formula & symmetry & system & functional & remark & result \\
\hline
dissociation of adsorbed SiH3I into adsorbed SiH2I and adsorbed H on the Ru/Si-terminated (110) surface of CsCl-type RuSi & - & - & harmonic transition-state theory on rev-vdW-DF2 & this method missed its lab check on barriers; it probably has a faster way to split & log10 k_b (s⁻¹ per site, unit coverages) at 300 °C 9.5; log10 of the reactive sticking coefficient at 300 °C 0.0 \\
WC & P-6m2 & Mg migration by the vacancy mechanism, on W's site, paired with a vacancy of W & optB86b-vdW on r²SCAN geometries & the same calculation in r2SCAN missed its lab check; may not be converged with the cell's size & activation energy of diffusion at a fixed vacancy concentration 2.71 eV \\
gaseous BCl2(OtBu) & - & name: (tert-butoxy)dichloroborane & binary-encounter-Bethe (BEB) theory on Hartree-Fock orbitals with an ωB97M-V threshold & not checked against measurements & σ_ion (total, electron impact, 12 eV) 0.121 Å²; σ_ion (total, electron impact, 15 eV) 1.33 Å²; σ_ion (total, electron impact, 20 eV) 5.32 Å²; σ_ion (total, electron impact, 30 eV) 11.6 Å²; σ_ion (total, electron impact, 50 eV) 17.2 Å²; σ_ion (total, electron impact, 70 eV) 18.6 Å² \\
a-In–Ga–Zn–O with cation ratio In:Ga:Zn = 2:1:1 & - & In atom (bonded to 6 O; 3.40 Å from the defect) at interstitial H (charge -1; as a hydroxyl; nearest metals Zn at 2.4 Å, Zn at 2.5 Å, In at 2.6 Å, In at 2.8 Å and In at 3.0 Å) & r2SCAN & not checked against measurements; a learned potential made the glass; metals trap two of the electrons, and in HSE06 such forms are almost never as stable as charge +1; without the cell's charged background, about 0.2 eV higher per unit of positive charge; with the core hole its sign may differ & initial-state chemical shift of the In 1s binding energy from its mean in the defect-free film -0.03 eV; initial-state indium 1s core-electron binding energy minus that of the same atom without the defect 0.06 eV \\
copper & Fm-3m & cleavage along a (111) plane doped with Se at Cu sites, 4.52 Se per nm² or 1 per 4 primitive cells of the plane, neutral cell, cut between atomic planes 2.06 Å apart & PBEsol on rescaled r²SCAN geometries & not checked against measurements & rigid ΔW_sep per Se atom (doped minus pure crystal) -1.45 eV; σ_max of the rigid traction–separation curve (estimated at the r²SCAN peak position) 16.5 GPa; relative change in cohesive strength vs. the pure crystal (estimated at the r2SCAN peak-stress separation) -30.2 % \\
amorphous In-Ga-O with In:Ga = 3:1 & - & O atom (bonded to 4 In; to 3 In without the defect; 2.70 Å from the defect) at an O vacancy holding one H (charge +1; as H on metal; the missing O was bonded to 3 In; nearest metals In at 2.0 Å, In at 2.1 Å, In at 2.2 Å, In at 3.7 Å and In at 3.7 Å) & LAK on r²SCAN geometries & such values missed their lab check; a learned potential made the glass & ¹⁷O quadrupole coupling constant (C_Q) 1.60 MHz \\
the reaction Mo(cyclo[CCHCHCHCH])(CO)2(NO)* → Mo(CO)2(NO)* + cyclo[CCHCHCHCH]* on Mo(321) & - & - & harmonic transition-state theory on RPBE//rev-vdW-DF2 & the path may rise further; the barrier may be far too high, as the path may not begin at the reactant's lowest pose; only an estimate, as no saddle converged & log10(k_f/s⁻¹) at 200 °C -1.4; log10(k_f/s⁻¹) at 300 °C 1.4; log10(k_f/s⁻¹) at 400 °C 3.4; log10 k_b (s⁻¹ per site, unit coverages) at 300 °C -5.3 \\
amorphous SiCN:H with a hydrogen content of 39 at.% (simulation cell Si36N22C28H54) & - & reaction Si-CH3 + HBr → Si-Br + CH4 of one molecule with one Si-CH3 bond, at one 1.86 Å bond picked as typical, with the attacked Si bonded to 2 N and 2 C, and the leaving C to 3 H and 1 Si at angles of 110°, 110° and 113° to the bond & PBE0-D3(BJ) on r²SCAN+rVV10 geometries & not checked against measurements; the glass is a bond-switching model & reactant complex energy with respect to the isolated molecule and the empty glass -0.22 eV \\
gas-phase reaction SiCl4(NCMe) → SiCl4 + MeCN & - & NCMe: acetonitrile & r²SCAN-D4//PBE0-D3(BJ) & not checked against measurements; a ligand is only loosely held & bond dissociation enthalpy (BDE) at 298 K 6.3 kJ/mol \\
polar orthorhombic (Pca21) Hf0.5Zr0.5O2 with Ca on 3.12% of the cation sites and compensating vacancies on 1.56% of the O sites & - & (001) film at +1% biaxial strain, one quasi-random Zr16Hf15CaO63 cell, uniform polarization reversal through the tetragonal structure & r²SCAN+rVV10 & not checked against measurements; the tetragonal structure is no minimum here, so the path may pass by others & ferroelectric switching energy barrier 50.1 meV per formula unit; energy of the switched state relative to the initial state, with the dopant sites unchanged 15.3 meV per formula unit; c-axis spontaneous polarization, half the polarization change on switching 45.7 μC cm⁻² \\
perovskite SrTiO3 with 1 La for Sr and 1 Li for Sr in 4 formula units & - & lowest arrangement found, stress-free, space group Cm, pseudocubic axes a ≤ b ≤ c & LDA & the same calculation in r2SCAN+rVV10 missed its lab check; the cell is polar, so this may be a frozen ferroelectric's response; omits the quantum motion that keeps real SrTiO3 non-polar & soft-mode frequency along the a axis 103 cm-1; soft-mode frequency ω_s in the b direction 155 cm-1; soft-mode wavenumber along c 257 cm-1; fraction of the a-axis ionic permittivity due to the soft mode 0.13; soft-mode dielectric strength normalised to the sum over all polar phonons (E ∥ b) 0.19; fraction of the c-axis ionic permittivity due to the soft mode 0.16 \\
glassy InGaZnO4 & - & Zn atom (bonded to 4 O and 1 H; to 4 O without the defect; 1.77 Å from the defect) at interstitial H (charge -1; as H on metal; nearest metals Zn at 1.6 Å, Zn at 1.8 Å, In at 2.7 Å, In at 2.7 Å and Zn at 3.2 Å) & r2SCAN & not checked against measurements; a learned potential made the glass; usually not the lowest form at this charge; includes a lasting rearrangement of the glass; without the cell's charged background, about 0.2 eV higher per unit of positive charge; with the core hole its sign may differ & initial-state chemical shift of the Zn 1s binding energy from its mean in the defect-free film -0.04 eV; initial-state zinc 1s core-electron binding energy minus that of the same atom without the defect -0.07 eV \\
crystalline CdF2 & Fm-3m & etch reaction CdF2(s) + 2 CH4(g) → Cd(CH3)2(g) + 2 HF(g) & r²SCAN+rVV10 & - & net reaction energy per atom removed 4.81 eV \\
individual ruthenium adatom on a two-monolayer pseudomorphic copper film on Rh(111) & - & - & PBEsol & not checked against measurements; a lower route may have been missed; the added element's arrangement is assumed & lowest hopping diffusion barrier 0.212 eV \\
H/Si0.5Ge0.5(100)-(2×1) at a coverage of one H on each dimer atom & - & etch step (*GeH)(*Si)2SiH + H2O(g) → (*Si)2SiH(OH) + *GeH2 (H2O breaking the Si-Ge dimer bond), at the Si that starts bonded to H at 1.49, Si at 2.35, Si at 2.36 and Ge at 2.46 Å, whose 2.46 Å bond breaks, 1.22 nm² cell & HSE06-D3(BJ)//r²SCAN+rVV10 & its k-points omit Γ, so the gap may be too wide; one random arrangement of the alloy & calculated E_gap (thin slab, incl. surface states, before reaction) 2.07 eV; highest occupied orbital energy of the initial slab on the absolute vacuum scale -5.26 eV; vacuum-referenced lowest unoccupied eigenvalue of the slab prior to the step -3.19 eV; calculated gap between the highest occupied and lowest unoccupied levels of the thin slab at the TS, including surface states 2.00 eV; calculated electronic gap of the thin slab model with surface-bound products, counting surface states 2.11 eV \\
dual cation-doped m-HfO2 (P21/c) with Y on 6.25% and Si on 3.12% of cation sites and charge-compensating vacancies on 1.56% of O sites & - & stress-free, one quasi-random Hf29Y2SiO63 cell & r2SCAN & not checked against measurements & ε_∞ (mean) 4.42 \\